Calculated properties

We ran DFT-r2SCAN on Y2RhPt in P4/mmm and found that its resistivity times mean free path along worst axis is 11.2 ×10⁻¹⁶ Ω m². When TaB2 in I41/amd is calculated with DFT-r2SCAN, the resistivity times mean free path along worst axis is 6.88 ×10⁻¹⁶ Ω m². We ran DFT-r2SCAN on Y2Pd4Au3 in C2/m and found that its resistivity times mean free path along worst axis is 28.8 ×10⁻¹⁶ Ω m². We ran DFT-r2SCAN on Ti5Rh6Cu in Immm and found that its resistivity times mean free path along worst axis is 36.5 ×10⁻¹⁶ Ω m². We ran DFT-r2SCAN on ScCo2Al10 in Cmcm and found that its resistivity times mean free path along worst axis is 42.0 ×10⁻¹⁶ Ω m². We ran DFT-r2SCAN on ScFe2GaC in Cmcm and found that its resistivity times mean free path along worst axis is 40.3 ×10⁻¹⁶ Ω m². When GaSn2Ge in I-42d is calculated with DFT-r2SCAN, the resistivity times mean free path along worst axis is 19.7 ×10⁻¹⁶ Ω m². We ran DFT-r2SCAN on Pd4Pt3Cu2 in C2/m and found that its resistivity times mean free path along worst axis is 14.4 ×10⁻¹⁶ Ω m². When ZrTaGe2Sb2 in P4mm is calculated with DFT-r2SCAN, the resistivity times mean free path along worst axis is 80.3 ×10⁻¹⁶ Ω m². We ran DFT-r2SCAN on Ca4Pt2Zn3 in C2/m and found that its resistivity times mean free path along worst axis is 30.5 ×10⁻¹⁶ Ω m². When Ti5Rh3 in P4/mmm is calculated with DFT-r2SCAN, the resistivity times mean free path along worst axis is 45.8 ×10⁻¹⁶ Ω m². When Sc3Co4P4 in Immm is calculated with DFT-r2SCAN, the resistivity times mean free path along worst axis is 117 ×10⁻¹⁶ Ω m². When SrLaMg2 in P4/mmm is calculated with DFT-r2SCAN, the resistivity times mean free path along worst axis is 51.7 ×10⁻¹⁶ Ω m². When Ag3TeS in R-3 is calculated with DFT-r2SCAN, the resistivity times mean free path along worst axis is 41.4 ×10⁻¹⁶ Ω m². We ran DFT-r2SCAN on Ba2Rh4Sn3Sb in P-4m2 and found that its resistivity times mean free path along worst axis is 89.2 ×10⁻¹⁶ Ω m² and its spin polarisation of current is 4 %. We ran DFT-r2SCAN on La3Au5Zn6 in Immm and found that its resistivity times mean free path along worst axis is 24.8 ×10⁻¹⁶ Ω m². When Sc2TiAl3 in P63/mmc is calculated with DFT-r2SCAN, the resistivity times mean free path along worst axis is 30.2 ×10⁻¹⁶ Ω m². When TiNbNi in Fmmm is calculated with DFT-r2SCAN, the resistivity times mean free path along worst axis is 18.1 ×10⁻¹⁶ Ω m². When Cu2GaS3 in Imm2 is calculated with DFT-r2SCAN, the resistivity times mean free path along worst axis is 30.4 ×10⁻¹⁶ Ω m². We ran DFT-r2SCAN on Ta2Ni9Sn in P4/mmm and found that its resistivity times mean free path along worst axis is 91.8 ×10⁻¹⁶ Ω m² and its spin polarisation of current is 21 %. When Hf3NbZn12 in P4/mmm is calculated with DFT-r2SCAN, the resistivity times mean free path along worst axis is 20.3 ×10⁻¹⁶ Ω m². When CaLa4Al2 in R-3m is calculated with DFT-r2SCAN, the resistivity times mean free path along worst axis is 29.4 ×10⁻¹⁶ Ω m². When AgIn3Ga in Cmce is calculated with DFT-r2SCAN, the resistivity times mean free path along worst axis is 17.4 ×10⁻¹⁶ Ω m². When Tb2Al in Pnma is calculated with DFT-r2SCAN, the resistivity times mean free path along worst axis is 32.5 ×10⁻¹⁶ Ω m².